First-principles data

moschelite (dimercury diiodide), at 2 GPa
functional: LDA
mean electron effective mass: 0.16 electron masses

AlB₃N₄ in No. 6, +1% uniaxial strain along [100]
functional: GFN1-xTB (tight binding)
mean electron effective mass: 0.60 electron masses

Ga₆AlP₂As₅ in No. 160, +2% uniaxial strain along [0001]
functional: r²SCAN
mean electron effective mass: 0.08 electron masses

KScSn2O6 in Amm2
functional: TPSS
mean electron effective mass: 0.24 electron masses

Sc₂InBN₄ in No. 156
functional: WC
mean electron effective mass: 0.23 electron masses

PdTe2, sheet, -1% biaxial strain in its plane
functional: PBEsol
remark: doubtful
mean electron effective mass: 1.23 electron masses

lanthanum orthoniobate in No. 115, on the lattice of LuNbO4
functional: PBE
mean electron effective mass: 0.80 electron masses

In₂GaAlS₅O in No. 8, -1.2% uniaxial strain along [010]
functional: PBEsol
mean electron effective mass: 0.19 electron masses